Computed values

Task: estimate the DFT-r2SCAN result for Hf2MoCu (space group Fm-3m).
Answer: bare intraband plasma frequency ħω_p 4.66 eV, ħω of the lowest plasmon 13.65 eV, plasmonic quality factor −ε1/ε2 at 633 nm 0.28, solar absorptance αs (opaque) 38 %, daylight transmission at 10 nm thickness 22 % and interband ε2 averaged over 800–2500 nm 49

Q: What does DFT-r2SCAN give for Ti2Zn5Ge (space group Pbam)?
A: The bare intraband plasma frequency ħω_p is 3.90 eV, the smallest principal value of unscreened ħω_p is 3.56 eV, the ħω of the lowest plasmon is 15.37 eV, the solar absorptance αs (opaque) is 47 %, the daylight transmission at 10 nm thickness is 23 % and the width of the photon-energy range with hyperbolic dispersion is 0.00 eV.

Task: estimate the DFT-r2SCAN result for CaScIn2 (space group Fm-3m).
Answer: bare intraband plasma frequency ħω_p 4.71 eV, ħω of the lowest plasmon 11.90 eV, solar absorptance αs (opaque) 43 %, daylight transmission at 10 nm thickness 19 % and interband ε2 averaged over 800–2500 nm 20

Q: What does DFT-r2SCAN give for Lu2Sc3S6 (space group C2/m)?
A: The bare intraband plasma frequency ħω_p is 4.32 eV, the smallest principal value of unscreened ħω_p is 3.95 eV, the ħω of the lowest plasmon is 19.37 eV, the plasmonic quality factor −ε1/ε2 at 633 nm is 0.13, the solar absorptance αs (opaque) is 53 % and the daylight transmission at 10 nm thickness is 84 %.

Q: What does DFT-r2SCAN give for TiPdCuSn (space group F-43m)?
A: The bare intraband plasma frequency ħω_p is 4.16 eV, the ħω of the lowest plasmon is 13.83 eV, the solar absorptance αs (opaque) is 52 %, the daylight transmission at 10 nm thickness is 36 % and the interband ε2 averaged over 800–2500 nm is 19.

Q: What does DFT-r2SCAN give for ZrPd4Al3 (space group R-3m)?
A: The bare intraband plasma frequency ħω_p is 5.28 eV, the smallest principal value of unscreened ħω_p is 5.05 eV, the ħω of the lowest plasmon is 15.50 eV, the plasmonic quality factor −ε1/ε2 at 633 nm is 0.43, the solar absorptance αs (opaque) is 36 % and the daylight transmission at 10 nm thickness is 39 %.

Task: estimate the DFT-r2SCAN result for Mg5Rh6Si (space group Cmmm).
Answer: bare intraband plasma frequency ħω_p 5.60 eV, smallest principal value of unscreened ħω_p 5.40 eV, ħω of the lowest plasmon 17.57 eV, plasmonic quality factor −ε1/ε2 at 633 nm 0.23, solar absorptance αs (opaque) 37 % and daylight transmission at 10 nm thickness 31 %

Task: estimate the DFT-r2SCAN result for η-carbide-type Ti4Cu2O.
Answer: bare intraband plasma frequency ħω_p 1.87 eV, ħω of the lowest plasmon 15.50 eV, solar absorptance αs (opaque) 45 %, daylight transmission at 10 nm thickness 22 % and interband ε2 averaged over 800–2500 nm 34

Q: What does DFT-r2SCAN give for Mg2SnS (space group R-3m)?
A: The bare intraband plasma frequency ħω_p is 5.60 eV, the smallest principal value of unscreened ħω_p is 0.43 eV, the ħω of the lowest plasmon is 15.58 eV, the threshold photon energy ħω_ib for interband absorption is 1.30 eV, the plasmonic quality factor −ε1/ε2 at 633 nm is 0.24 and the solar absorptance αs (opaque) is 45 %.

Q: What does DFT-r2SCAN give for Hf3Zr3GeSb2 (space group P-62m)?
A: The bare intraband plasma frequency ħω_p is 1.81 eV, the smallest principal value of unscreened ħω_p is 1.74 eV, the ħω of the lowest plasmon is 17.59 eV, the plasmonic quality factor −ε1/ε2 at 633 nm is 0.18, the solar absorptance αs (opaque) is 44 % and the daylight transmission at 10 nm thickness is 26 %.

Q: What does DFT-r2SCAN give for SrMg5Ge2 (space group Immm)?
A: The bare intraband plasma frequency ħω_p is 2.55 eV, the smallest principal value of unscreened ħω_p is 2.20 eV, the ħω of the lowest plasmon is 12.06 eV, the solar absorptance αs (opaque) is 46 %, the daylight transmission at 10 nm thickness is 16 % and the width of the photon-energy range with hyperbolic dispersion is 0.00 eV.

Q: What does DFT-r2SCAN give for Hf2TiNi3 (space group Pmmn)?
A: The bare intraband plasma frequency ħω_p is 3.57 eV, the smallest principal value of unscreened ħω_p is 2.15 eV, the ħω of the lowest plasmon is 16.02 eV, the solar absorptance αs (opaque) is 43 %, the daylight transmission at 10 nm thickness is 24 % and the width of the photon-energy range with hyperbolic dispersion is 0.00 eV.

Task: estimate the DFT-r2SCAN result for BaCu2Sn2 (space group C2/m).
Answer: bare intraband plasma frequency ħω_p 3.97 eV, smallest principal value of unscreened ħω_p 3.49 eV, ħω of the lowest plasmon 11.68 eV, solar absorptance αs (opaque) 50 %, daylight transmission at 10 nm thickness 26 % and width of the photon-energy range with hyperbolic dispersion 0.00 eV

Task: estimate the r²SCAN+rVV10 result for HgSb2 (space group Cmcm).
Answer: bare intraband plasma frequency ħω_p 6.29 eV, smallest principal value of unscreened ħω_p 3.50 eV, ħω of the lowest plasmon 13.16 eV, plasmonic quality factor −ε1/ε2 at 633 nm 0.17, solar absorptance αs (opaque) 27 % and daylight transmission at 10 nm thickness 11 %

Task: estimate the DFT-r2SCAN result for Y3Cu2Ga3 (space group Cmcm).
Answer: bare intraband plasma frequency ħω_p 3.13 eV, smallest principal value of unscreened ħω_p 2.40 eV, ħω of the lowest plasmon 13.71 eV, plasmonic quality factor −ε1/ε2 at 633 nm 0.26, solar absorptance αs (opaque) 44 % and daylight transmission at 10 nm thickness 37 %

Q: What does DFT-r2SCAN give for CuZnGa (space group Pnma)?
A: The bare intraband plasma frequency ħω_p is 7.35 eV, the smallest principal value of unscreened ħω_p is 6.68 eV, the ħω of the lowest plasmon is 13.92 eV, the plasmonic quality factor −ε1/ε2 at 633 nm is 0.76, the solar absorptance αs (opaque) is 26 % and the daylight transmission at 10 nm thickness is 22 %.

Q: What does DFT-r2SCAN give for Nb2Pd5Pt5 (space group C2/m)?
A: The bare intraband plasma frequency ħω_p is 2.76 eV, the smallest principal value of unscreened ħω_p is 2.46 eV, the solar absorptance αs (opaque) is 35 %, the daylight transmission at 10 nm thickness is 11 %, the width of the photon-energy range with hyperbolic dispersion is 0.00 eV and the interband ε2 averaged over 800–2500 nm is 57.

Task: estimate the DFT-r2SCAN result for Sr3Al2Sn2 (space group Immm).
Answer: bare intraband plasma frequency ħω_p 2.30 eV, smallest principal value of unscreened ħω_p 0.90 eV, ħω of the lowest plasmon 0.64 eV, threshold photon energy ħω_ib for interband absorption 0.67 eV, energy width of the transparent range above the plasmon 0.03 eV and solar absorptance αs (opaque) 57 %

Q: What does DFT-r2SCAN give for TlCu2Te2 (space group I4/mmm)?
A: The bare intraband plasma frequency ħω_p is 3.37 eV, the smallest principal value of unscreened ħω_p is 1.76 eV, the ħω of the lowest plasmon is 1.51 eV, the energy width of the transparent range above the plasmon is 0.00 eV, the solar absorptance αs (opaque) is 58 % and the daylight transmission at 10 nm thickness is 44 %.

Q: What does DFT-r2SCAN give for Sr4NiRh2C5 (space group C2/m)?
A: The bare intraband plasma frequency ħω_p is 1.84 eV, the smallest principal value of unscreened ħω_p is 0.65 eV, the ħω of the lowest plasmon is 11.30 eV, the solar absorptance αs (opaque) is 61 %, the daylight transmission at 10 nm thickness is 50 % and the width of the photon-energy range with hyperbolic dispersion is 0.30 eV.

Q: What does DFT-r2SCAN give for Ti6In2H (space group Fm-3m)?
A: The bare intraband plasma frequency ħω_p is 2.30 eV, the ħω of the lowest plasmon is 6.41 eV, the plasmonic quality factor −ε1/ε2 at 633 nm is 0.09, the solar absorptance αs (opaque) is 41 %, the daylight transmission at 10 nm thickness is 25 % and the interband ε2 averaged over 800–2500 nm is 43.

Q: What does DFT-r2SCAN give for Zr3CuZn2 (space group P4/mmm)?
A: The bare intraband plasma frequency ħω_p is 3.19 eV, the ħω of the lowest plasmon is 14.94 eV, the solar absorptance αs (opaque) is 45 %, the daylight transmission at 10 nm thickness is 22 %, the width of the photon-energy range with hyperbolic dispersion is 0.00 eV and the interband ε2 averaged over 800–2500 nm is 32.

Q: What does DFT-r2SCAN give for La2AgAl3Ge4 (space group P-4m2)?
A: The bare intraband plasma frequency ħω_p is 5.04 eV, the smallest principal value of unscreened ħω_p is 1.82 eV, the ħω of the lowest plasmon is 13.93 eV, the plasmonic quality factor −ε1/ε2 at 633 nm is 0.08, the solar absorptance αs (opaque) is 36 % and the daylight transmission at 10 nm thickness is 17 %.

Task: estimate the DFT-r2SCAN result for Sc3GeN (space group Pm-3m).
Answer: bare intraband plasma frequency ħω_p 4.06 eV, ħω of the lowest plasmon 15.15 eV, plasmonic quality factor −ε1/ε2 at 633 nm 0.14, solar absorptance αs (opaque) 52 %, daylight transmission at 10 nm thickness 50 % and interband ε2 averaged over 800–2500 nm 18

Q: What does DFT-r2SCAN give for Ca2ScPt4Ga3 (space group P-4m2)?
A: The bare intraband plasma frequency ħω_p is 3.27 eV, the smallest principal value of unscreened ħω_p is 2.56 eV, the ħω of the lowest plasmon is 12.90 eV, the plasmonic quality factor −ε1/ε2 at 633 nm is 0.40, the solar absorptance αs (opaque) is 41 % and the daylight transmission at 10 nm thickness is 35 %.

Q: What does DFT-r2SCAN give for dinickel boride (Ni2B) (space group C2/m)?
A: The bare intraband plasma frequency ħω_p is 4.25 eV, the smallest principal value of unscreened ħω_p is 3.95 eV, the ħω of the lowest plasmon is 22.43 eV, the plasmonic quality factor −ε1/ε2 at 633 nm is 0.26, the solar absorptance αs (opaque) is 38 % and the daylight transmission at 10 nm thickness is 24 %.

Q: What does DFT-r2SCAN give for SrPd2Sn2 (space group I4/mmm)?
A: The bare intraband plasma frequency ħω_p is 5.47 eV, the smallest principal value of unscreened ħω_p is 5.40 eV, the ħω of the lowest plasmon is 11.75 eV, the plasmonic quality factor −ε1/ε2 at 633 nm is 0.77, the solar absorptance αs (opaque) is 39 % and the daylight transmission at 10 nm thickness is 51 %.

Q: What does DFT-r2SCAN give for VCr2Mn (space group F-43m)?
A: The bare intraband plasma frequency ħω_p is 2.62 eV, the ħω of the lowest plasmon is 9.75 eV, the solar absorptance αs (opaque) is 45 %, the daylight transmission at 10 nm thickness is 15 % and the interband ε2 averaged over 800–2500 nm is 29.

Q: What does DFT-r2SCAN give for Zn2In3Ga4 (space group C2/m)?
A: The bare intraband plasma frequency ħω_p is 7.71 eV, the smallest principal value of unscreened ħω_p is 7.08 eV, the ħω of the lowest plasmon is 12.35 eV, the plasmonic quality factor −ε1/ε2 at 633 nm is 1.9, the solar absorptance αs (opaque) is 13 % and the daylight transmission at 10 nm thickness is 12 %.

Q: What does DFT-r2SCAN give for C15b AuBe5?
A: The bare intraband plasma frequency ħω_p is 5.84 eV, the ħω of the lowest plasmon is 19.57 eV, the threshold photon energy ħω_ib for interband absorption is 1.00 eV, the solar absorptance αs (opaque) is 52 %, the daylight transmission at 10 nm thickness is 37 % and the interband ε2 averaged over 800–2500 nm is 2.0.

Q: What does DFT-r2SCAN give for TiNiZn2 (space group I4/mmm)?
A: The bare intraband plasma frequency ħω_p is 3.71 eV, the smallest principal value of unscreened ħω_p is 3.26 eV, the ħω of the lowest plasmon is 14.60 eV, the solar absorptance αs (opaque) is 45 %, the daylight transmission at 10 nm thickness is 25 % and the width of the photon-energy range with hyperbolic dispersion is 0.00 eV.

Q: What does DFT-r2SCAN give for rhodarsenide (Rh2As)?
A: The bare intraband plasma frequency ħω_p is 2.61 eV, the smallest principal value of unscreened ħω_p is 2.36 eV, the ħω of the lowest plasmon is 23.39 eV, the solar absorptance αs (opaque) is 46 %, the daylight transmission at 10 nm thickness is 22 % and the width of the photon-energy range with hyperbolic dispersion is 0.00 eV.